DFT results

Compound  Symmetry  System  Functional  Remark  Result
monoclinic Pb2SeSnTe2  Cm, #8  -0.75% biaxial strain in the (100) plane  PBEsol  -  energy relative to the unstrained cell 0.690 meV/atom; mean in-plane stress, positive in tension -0.468 GPa
orthorhombic ordered Sn0.125Ge0.875  Amm2, #38  +1% uniaxial strain along [100]  PET-OMAD-S (machine-learned potential)  -  energy relative to the unstrained cell 0.674 meV/atom; uniaxial stress, positive in tension 0.877 GPa
orthorhombic TiSiO4 (titanium orthosilicate)  Cmmm, #65  -0.8% biaxial strain in the (001) plane  SevenNet-0 (machine-learned potential)  -  energy relative to the unstrained cell 1.456 meV/atom; mean in-plane stress, positive in tension -3.166 GPa
rhombohedral copper niobium oxide CuNbO3  R-3c, #167  -2% biaxial strain in the (0001) plane  PBE  -  energy relative to the unstrained cell 10.07 meV/atom
monoclinic GeO8Ti3  Pm, #6  +2% uniaxial strain along [010], other dimensions held  PET-OMAD-S (machine-learned potential)  -  energy relative to the unstrained cell 3.637 meV/atom; uniaxial stress, positive in tension 3.604 GPa
hexagonal cadmium selenide  -  -3% uniaxial strain along [0001]  PBE+D3  -  energy relative to the unstrained cell 4.388 meV/atom; uniaxial stress, positive in tension -1.503 GPa
monoclinic ordered In0.75Ga0.25N  Pm, #6  +1.5% shear strain between [001] and [010]  MACE-MPA-0+D3(BJ) (machine-learned potential)  -  energy relative to the unstrained cell 0.559 meV/atom; shear stress 0.818 GPa
V2CrTa3C6  C2/m  +1.6% biaxial strain in the (100) plane  PET-OMat-S (machine-learned potential)  -  energy relative to the unstrained cell 8.427 meV/atom; mean in-plane stress, positive in tension 8.109 GPa
tetragonal ordered Mg0.5Zn0.5O  P4/mmm, #123  -1% uniaxial strain along [100]  PET-OMAD-S (machine-learned potential)  -  energy relative to the unstrained cell 0.801 meV/atom; uniaxial stress, positive in tension -2.757 GPa
monoclinic ordered PbSnSe0.5S0.5Te  Pm, #6  +1% biaxial strain in the (001) plane  PBE  -  energy relative to the unstrained cell 1.182 meV/atom; mean in-plane stress, positive in tension 0.631 GPa
orthorhombic ordered Sn0.2Si0.3Ge0.5  Imm2, #44  +1.5% uniaxial strain along [010]  GFN1-xTB (tight binding)  -  energy relative to the unstrained cell 1.524 meV/atom; uniaxial stress, positive in tension 1.303 GPa
WMoS2Te2  P3m1  +1.5% biaxial strain in the (0001) plane  PBE+D3(BJ)  -  energy relative to the unstrained cell 6.054 meV/atom; mean in-plane stress, positive in tension 3.093 GPa
ZrPtSi  Pnma  +5.4% shear strain between [001] and [010]  r2SCAN  -  energy relative to the unstrained cell 17.64 meV/atom; shear stress 6.395 GPa
orthorhombic BC2N  P222_1, #17  -2.4% biaxial strain in the (010) plane, other dimensions held  rev-vdW-DF2  doubtful: it includes the strain energy of another functional's geometry  energy relative to the unstrained cell 32.65 meV/atom
cubic BZO  -  +2.4% uniaxial strain along [001], other dimensions held  rigid-ion Morse (force field)  -  energy relative to the unstrained cell 9.008 meV/atom; uniaxial stress, positive in tension 7.730 GPa
tetragonal InPS4  I-4, #82  -0.75% biaxial strain in the (100) plane  MACE-MPA-0 (machine-learned potential)  -  energy relative to the unstrained cell 0.357 meV/atom; mean in-plane stress, positive in tension -0.306 GPa
rhombohedral ordered NaTa0.5Nb0.5O3  R3, #146  +1% uniaxial strain along [0001]  PBE  -  energy relative to the unstrained cell 0.555 meV/atom; uniaxial stress, positive in tension 1.644 GPa
orthorhombic ordered K0.5Li0.5TaO3  Pmm2, #25  -0.8% uniaxial strain along [010]  MACE-MPA-0 (machine-learned potential)  -  energy relative to the unstrained cell 0.739 meV/atom; uniaxial stress, positive in tension -2.283 GPa
rhombohedral ordered Hg0.5Zn0.5Te  R3m, #160  +3.6% biaxial strain in the (11-20) plane  Stillinger-Weber (force field)  -  energy relative to the unstrained cell 17.59 meV/atom; mean in-plane stress, positive in tension 2.422 GPa
Sc6InAlN8  Pmmm  +1.5% uniaxial strain along [100], other dimensions held  PET-OMat-S+D3(BJ) (machine-learned potential)  -  energy relative to the unstrained cell 3.142 meV/atom; uniaxial stress, positive in tension 5.997 GPa
trigonal As2Ga2InP  P3m1, #156  +1% uniaxial strain along [11-20]  GFN1-xTB (tight binding)  -  energy relative to the unstrained cell 0.547 meV/atom; uniaxial stress, positive in tension 0.700 GPa
orthorhombic potassium lead iodide K4PbI6  Pbam, #55  +1% uniaxial strain along [001]  PBEsol  -  energy relative to the unstrained cell 0.235 meV/atom; uniaxial stress, positive in tension 0.199 GPa
rhombohedral GeMg2O6Ti  R3, #146  -0.8% biaxial strain in the (0001) plane  rigid-ion Morse (force field)  -  energy relative to the unstrained cell 1.802 meV/atom; mean in-plane stress, positive in tension -3.556 GPa
hexagonal GaS (gallium(II) sulfide)  P-6m2, #187  +1.5% biaxial strain in the (0001) plane  PBE+D3(BJ)  -  energy relative to the unstrained cell 3.655 meV/atom; mean in-plane stress, positive in tension 1.913 GPa